First-principles data

r²SCAN+rVV10 predicts that the reaction O-H* + HfCp(OMe)3 → O-Hf(C5H5)(OMe)2* + MeOH (HfCp(OMe)3 = (cyclopentadienyl)trimethoxohafnium) on non-crystalline HfO₂ with 6.7 surface OH groups per square nanometer (supercell area of 1.19 nm²) (remark: one patch of a glass that a learned potential made) has a Bader charge of the reacting Hf atom at the transition state of 2.61 e.

PBEsol gives wurtzite AlN alloyed with Be and Ti at 12.5% and 12.5% of the cation sites, respectively (zero stress, one Al₃₆Be₆Ti₆N₄₈ special quasirandom structure (SQS)) a longitudinal sound speed along c at open circuit of 9.56 km/s.

rev-vdW-DF2 predicts that a 5-monolayer MoSe₂ film with AbA CaC AbA CaC AbA stacking order (stacking notation starts at the bottom, capitals mark anions) (remark: not checked against measurements) has a lattice constant (fixed at the lone layer's) of 3.294 Å, an interlayer binding energy (per interface) of 22.59 meV/Å², an electrostatic potential step (vacuum above minus below) of 0.0 mV and an out-of-plane 2D polarization (positive upward) of 0.000 pC/m.

optB88-vdW//r²SCAN+rVV10 predicts that the reaction HfCp(OMe)3 → Hf(C5H5)(OMe)2* + OMe* (HfCp(OMe)3 = (cyclopentadienyl)trimethoxohafnium) at a full inhibitor layer of bis(dimethylamino)dimethylsilane (bound by SiMe2(NMe2)2 → SiC4H12N* + C2H6N*; 1.3 per nm²) on pristine W(110) (supercell area of 1.48 nm²) (remark: not checked against measurements; a spectator ligand has slipped on or left its metal; an unconfirmed saddle; the inhibitors move aside, over an unknown barrier) has a transition-state energy (relative to the separated reactants) of 1.51 eV, an activation barrier (from the adsorbed state) of 2.30 eV and a shift of the transition-state energy by the inhibitor (inhibited less uninhibited surface, each at its best site) of 4.33 eV.

DD-RSH-CAM gives Y on Ge's site in alpha-GeSe (space group Pnma) a distance from the Y atom to its nearest neighbour, Se (charge +1) of 2.85 Å and a displacement of the Y atom from the lattice site (charge +1) of 0.58 Å.

r2SCAN gives an O atom (bonded to 1 In and 3 Zn; 2.81 Å from the defect) at an O vacancy (charge +2; the missing O was bonded to 1 In, 1 Ga and 1 Zn; nearest metals In at 1.8 Å, Zn at 2.1 Å, Ga at 2.5 Å, Zn at 2.8 Å and Zn at 3.1 Å) in amorphous InGaZnO4 of low density (5.24 g/cm³) (remark: not checked against measurements; a learned potential made the glass; includes a lasting rearrangement of the glass; without the cell's charged background, about 0.2 eV higher per unit of positive charge; with the core hole its sign may differ) an initial-state O 1s binding-energy shift (relative to its element's mean in the defect-free film) of 0.27 eV and an initial-state O 1s binding-energy shift (relative to the same atom without the defect) of 0.37 eV.

PW6B95-D3(BJ)//ωB97X-D3(BJ) predicts that the reactant complex (RC) for the addition reaction MoO₂Cl₂ + HCHO → Mo(HCOO)(OH)Cl₂ in the gas phase (multiplicity: singlet) (remark: not checked against measurements) has an enthalpy at 298 K relative to the separated reactants of -30.0 kJ/mol.

r2SCAN gives an O atom (bonded to 2 Ga and 1 Zn; 3.04 Å from the defect) at an O vacancy holding one H (charge -1; as H on metal; the missing O was bonded to 3 Ga; nearest metals Ga at 1.8 Å, Ga at 2.4 Å, Ga at 2.5 Å, Ga at 2.6 Å and Zn at 3.0 Å) in amorphous Ga-Zn oxide (Ga:Zn = 2:1) (remark: such values missed their lab check; a learned potential made the glass; metals trap two of the electrons, and in HSE06 such forms are almost never as stable as charge +1) a quadrupole coupling C_Q of ¹⁷O of 6.11 MHz and a field-gradient asymmetry η of 0.01.

r²SCAN+rVV10 predicts that single Cd atom on freestanding graphene with a V3 defect (at its energetically most favourable site) has a distance from the sheet's mid-plane of 0.07 Å, a Bader charge of Cd of 0.92 e, a Hirshfeld moment of Cd of 0.09 μB, a net spin moment of 2 μB and a shortest Cd-C distance of 2.05 Å.

transition-state theory on rev-vdW-DF2//r²SCAN+rVV10 gives tricarbonyl(trimethylenemethane)ruthenium adsorbed on a full inhibitor layer of acetic acid (bound by AcOH + OH* → C2H3O2* + H2O; 3.4 per nm²) on amorphous WO₃, OH coverage 4.1 nm⁻² (native WOx model) (supercell area of 1.46 nm²) (remark: not checked against measurements; one patch of a glass that a learned potential made; with estimated vibrations) a log10 of the rate constant of molecular desorption in s⁻¹ (150 °C) of 12.5.

r²SCAN+rVV10//rev-vdW-DF2 predicts that HCl* + O* → OH* + Cl* on Ru(0001) (remark: not checked against measurements) has a reaction energy (each species adsorbed separately) of -1.38 eV.

transition-state theory on optB88-vdW//r²SCAN+rVV10 predicts that bis(cyclopentadienyl)dimethylhafnium adsorbed on hydroxylated m-ZrO₂(1̄11), bridging OH coverage 4.5 nm⁻² (supercell area 1.33 nm², p_gas = 10 Pa) (remark: not checked against measurements; includes a rearrangement of the surface) has a log10 of the equilibrium fractional coverage by the intact molecule, ignoring reactions (250 °C) of -4.2.

dielectric-dependent range-separated hybrid r²SCAN predicts that Nb on Se's site in free-standing monolayer 2H-WSe2 (remark: such values missed their lab check) has a transition level above valence band (+1/0) of 1.05 eV, a transition level below conduction band (+1/0) of 1.53 eV, a transition level relative to the vacuum level (+1/0) of -4.72 eV, a transition level above valence band (0/-1) of 2.32 eV, a transition level below conduction band (0/-1) of 0.26 eV and a transition level relative to the vacuum level (0/-1) of -3.45 eV.

r²SCAN+rVV10 predicts that a free-standing (100) film of 6 cation layers cut from rutile (P42/mnm) TiO2 (2×2 cell, with 2 × (O added as a peroxide) on each face per 54 Å² cell) (remark: the same calculation in HSE06 missed its lab check; the k-mesh can miss a band edge) has an ionisation energy (from the bulk band edge, mean of both faces) of 7.74 eV.

r2SCAN predicts that an O interstitial paired with a C interstitial (Oᵢ–Cᵢ) in 4H-silicon carbide (4H polytype, charge 0, C1 symmetry, local vibrational mode: the 3rd highest of 6, shared by the defect's C and O) has a share of the mode's kinetic energy (on the defect's O) of 0.45, a share of the mode's kinetic energy (on a C 1.48 Å from the defect's O) of 0.20, a share of the mode's kinetic energy (on the defect's C) of 0.10, a share of the mode's kinetic energy (on a Si 1.66 Å from the defect's O) of 0.06, a share of the mode's kinetic energy (on a C 1.52 Å from the defect's C) of 0.05 and an angle of the motion from the c axis (for the defect's O) of 12 degrees.

B2GP-PLYP-D3(BJ)//ωB97X-D3(BJ) gives the gas-phase dissociative electron attachment e⁻ + ZnEt(iBu) → ZnEt + iBu⁻ (remark: not checked against measurements) a thermochemical threshold energy at 0 K of 2.89 eV.